We ran r2SCAN+rVV10 on the reaction Si-H* + AlMe3 → Si-AlMe2* + CH4 (ligand exchange on a hydrogen-ended surface) on Si(111) slab whose topmost Si atoms each carry one H (1.15 nm² cell) (remark: not checked against measurements) and found that its adsorption energy before reaction (negative if bound) is -0.42 eV, its reaction energy (from the separated reactants to the separated products) is -0.69 eV, its reaction energy (from the separated reactants to the adsorbed products, before desorption) is -0.87 eV and its desorption energy of the gaseous product is 0.18 eV.
When the reaction O-Hf(C5H5)2Cl* + H2O → O-Hf(C5H5)2(OH)* + HCl (co-reactant's ligand exchange; following O-H* + HfCp2Cl2 → O-Hf(C5H5)2Cl* + HCl; the grafted Hf is bonded to one O of the surface) on α-cristobalite SiO2(101) with 4.9 single silanols per nm² (1.63 nm² cell) is calculated with RPBE//r2SCAN+rVV10 (remark: not checked against measurements), the adsorption energy before reaction (negative if bound) is -0.30 eV, the reaction energy (from the separated reactants to the separated products) is 0.52 eV, the reaction energy (from the separated reactants to the adsorbed products, before desorption) is 0.72 eV and the desorption energy of the gaseous product is -0.19 eV.